At the r²SCAN+rVV10 level, the reaction O-H* + Hf(NMe2)4 → O-Hf(NMe2)3* + HNMe2 (first ligand exchange) on amorphous InGaZnO4 with 6.9 OH per nm² (1.16 nm² cell) (remark: this method missed its lab check on barriers; a barrierless path may exist; a higher saddle may lie on the way; a lower path may exist; one patch of a glass that a learned potential made; the path ends above the lowest product, and the step's own rise may be far lower) shows an overall reaction barrier, maximum energy rise from any state to a subsequent state, including product desorption of 1.00 eV.
At the PBE0-D3(BJ) on r²SCAN+rVV10 geometries level, the reaction Ta-O + CH3OH → Ta-OCH3 + H-O of one molecule with one Ta-O bond in Ta2O5 with an amorphous structure (at one 1.84 Å bond picked as typical, with the attacked Ta bonded to 6 O, and the leaving O to 2 Ta at an angle of 145° to the bond) (remark: barely checked against measurements; a learned potential made the glass; other bonds change too; probably about 0.2 eV too low, to judge by coupled cluster on molecules; the search is unsure in glasses with a metal; the attacked bond doesn't fully break; includes a lasting rearrangement of the glass; a higher saddle may lie on the way; the search may have missed a lower form) shows a TS energy (relative to the isolated molecule and bare glass) of 1.95 eV.
According to r²SCAN+rVV10, Gd:Hf0.75Zr0.25O2 in the non-polar Pbcn phase, with Gd on 6.25% of cation sites and compensating V_O on 1.56% of O sites (stress-free, one quasi-random Hf23Zr7Gd2O63 cell) has a CN_eff(Gd) of 5.4, an average bond length of Gd of 2.244 Å, a CN_eff(Hf) of 5.7, an average bond length of Hf of 2.078 Å, a CN_eff(Zr) of 5.7 and an average bond length of Zr of 2.093 Å.
At the HSE06 level, V_Ge near the HfO2/Ge(001) interface (4.7 Å into the Ge from interface 1, the upper (001) face of Ge against HfO2, at a site bonded to 4 Ge) (remark: one site in one model; one charge is only metastable; not converged with the cell's size; this method missed its lab check) shows a trap energy E_T − E_V for the -3/-4 transition, with respect to the a-HfO2 valence band of 2.85 eV and a CTL (-3/-4) depth below the a-HfO2 CBM of 2.70 eV.
According to r2SCAN, Ni-for-Si substitution at the β-Si3N4(0001)/Si-terminated CoSi2(111) CSL interface (one solute atom per 0.49 nm², matched at 4:1 surface cells, rotated by 0°, Si3N4 strained by -1.2% and -1.2%) (remark: not checked against measurements; an idealized interface, with no sites tried inside the Si3N4; depends on the coverage, as the cell is narrow; the fracture surfaces are metastable) has an E_seg^FS, substitutional solute from bulk CoSi2 to the CoSi2 fracture surface (negative = bound) of -0.86 eV.
According to a mean-field microkinetic model on rev-vdW-DF2 (worse than guessing on published processes), thermal ALD of Ni on Ni(111) from Ni(dmap)2, then Al(CH3)3 (doses: 10 Pa for 2 s then 100 Pa for 10 s, with 5 s purges, dmap: 1-dimethylamino-2-propoxide) (remark: this model missed its lab check; may miss an oxide, with no Hubbard U; the model has no sink for the precursor's carbon, so any that stays limits growth; the cycles deposit an excess of the co-reactant's metal, with solid C favoured; the co-reactant alone keeps depositing its own metal; the precursor alone deposits more if its residues can form a compound) has a net Ni atom uptake per ALD cycle at 300 °C of 0.020 atoms/nm² and a net Ni atom uptake per ALD cycle at 400 °C of 0.00 atoms/nm².
According to rev-vdW-DF2, the transition state for diffusion of C into the stepped Ru(10-15) surface (1.0 C atoms/nm², between its most stable site up to 2.15 Å deep and that 2.15 to 4.3 Å deep) has a maximum host-atom displacement Δr_max of 0.51 Å and a host deformation energy of 2.04 eV.
At the r2SCAN level, an In atom (bonded to 6 O; to 5 O without the defect; 3.37 Å from the defect) at an O vacancy (charge +2; the missing O was bonded to 2 Ga; nearest metals Ga at 2.2 Å, Ga at 2.7 Å, Ga at 2.9 Å, In at 3.4 Å and In at 3.5 Å) in amorphous oxide of In and Ga in the atomic ratio 1:2 (remark: not checked against measurements; a learned potential made the glass; without the cell's charged background, about 0.2 eV higher per unit of positive charge; with the core hole its sign may differ) shows an initial-state chemical shift of the In 1s binding energy from its mean in the defect-free film of 0.41 eV and an In 1s binding energy shift without final-state effects, relative to the same atom in the absence of the defect of 0.00 eV.